First-principles data

Compound, Space group, System, Method, Remark, Result
trigonal BSe, P-3m1, -, HSE06, -, electronic permittivity 6.50; refractive index 2.55; birefringence 0.718; reflectance below the gap 0.191; electronic polarisability 5.09 Å³ per formula unit
AgCuS, Cmcm, -, r2SCAN, -, "rms displacement at 298 K (Ag, a) 0.200 Å; rms displacement at 298 K (Ag, b) 0.240 Å; rms displacement at 298 K (Ag, c) 0.130 Å; rms displacement at 298 K (Cu, a) 0.133 Å; rms displacement at 298 K (Cu, b) 0.154 Å; rms displacement at 298 K (Cu, c) 0.147 Å"
rhombohedral RbPrSe2 (rubidium praseodymium selenide), R-3m, -, r2SCAN+rVV10, -, mean on site force constant (Rb) 35 N/m; mean on site force constant (Pr) 110 N/m; mean on site force constant (Se) 78 N/m
orthorhombic CoPSe, Pbca, negative charge carriers (e⁻), r2SCAN + spin-orbit coupling, "The undoped crystal's own electrons and holes change the coefficient by 10 μV/K or more up to 10¹⁹ per cm³ at 900 K, and the second set's often at heavier doping and lower temperature too. Those values hang on the gap, and on giving electrons and holes the same relaxation time. r2SCAN usually makes a gap too narrow. HSE06 gives these bands a gap of 1.45 eV", highest power factor over relaxation time (300 K) 16 ×10¹⁰ W/(m K² s); highest power factor over relaxation time (600 K) 48 ×10¹⁰ W/(m K² s); highest power factor over relaxation time (900 K) 71 ×10¹⁰ W/(m K² s)
CdSnSbAs, Cc, at 300 K, r2SCAN+rVV10, -, median free path (heat carriers) 190 nm; median speed (heat carriers) 1.9 km/s; median lifetime (heat carriers) 95 ps
monoclinic Sr3Ga2P4 (strontium gallium phosphide), C2/c, -, r2SCAN + spin-orbit coupling, -, undoped conductivity over relaxation time (900 K) 0.0010 ×10¹⁸ per Ω m s
triclinic Pb2Se5 (lead selenide), P1, p-type carriers, r2SCAN + spin-orbit coupling, "The undoped crystal's own electrons and holes change the coefficient by 10 μV/K or more up to 10¹⁸ per cm³ at 300 K, up to 10¹⁹ at 600 K and up to 10²⁰ at 900 K, and the second set's often at heavier doping and lower temperature too. Those values, of which some even have their sign reversed, hang on the gap, and on giving electrons and holes the same relaxation time. r2SCAN usually makes a gap too narrow. HSE06 gives these bands a gap of 0.59 eV", Seebeck coefficient at 900 K (doping 1e+18 per cm³) -124 μV/K; Seebeck coefficient at 900 K (doping 1e+19 per cm³) -90 μV/K; Seebeck coefficient at 900 K (doping 1e+20 per cm³) 160 μV/K; Seebeck coefficient at 900 K (doping 1e+21 per cm³) 129 μV/K
cubic Ti3NbN4 (titanium niobium nitride), Pm-3m, -, r2SCAN, without LO-TO splitting, highest zone-center phonon 571 cm-1